First-principles data

## PtS2 (platinum disulfide) (space group P63mc), at the lattice parameters of SnS2
PBE+D3(BJ) results
remark: doubtful
one-third of the trace of the high-frequency dielectric tensor: 11.53

## ordered PbS0.5Se0.5 (space group P4/mmm), (001)-plane biaxial strain: +1.2%
DFT-PBE results
lattice parameter a: 4.379 Å
unit-cell edge length c: 6.096 Å
mass per unit volume: 7.466 g/cm³
mean distance to the closest neighbouring atom: 3.048 Å
minimum first-shell coordination distance d_min of Pb: 3.048 Å
maximum first-shell bond length around lead: 3.096 Å

## ordered CuIn0.5Ga0.5O2 (space group P-3m1)
PBE0 results
theoretical band gap Eg: 2.47 eV

## MgSnO2 (space group P4mm), at p = 6 GPa
PBE0@PBE results
theoretical band gap Eg: 2.23 eV

## Au4LaLiGe4 (space group P4mm)
MACE-MPA-0 (machine-learned potential) results
remark: without LO-TO splitting
maximum zone-center phonon frequency (no LO-TO splitting): 205 cm⁻¹

## CdTi2 (space group I4/mmm)
PET-OMat-S (machine-learned potential) results
formation enthalpy: -0.09 eV atom⁻¹

## V2CN (space group P4/mmm)
GFN1-xTB (tight binding) results
lowest zone-centre optic mode frequency (negative when imaginary): 158.4 cm⁻¹

## PbZrO3 (lead zirconate) (space group I4/m), at the lattice parameters of PbTiO3
MS2 results
electron effective mass m*: 0.33 mₑ